According to DFT (PBEsol), CrCuTe4 (P2/m) (+3% biaxial strain in the (100) plane) has a calculated energy band gap of 0.0 eV.
According to DFT (PBEsol), PtNi3Sc4Sb4 (P-43m, no. 215) has an isotropic aggregate VS of 2.971 km s⁻¹ and a Debye temperature from elastic constants of 368.1 K.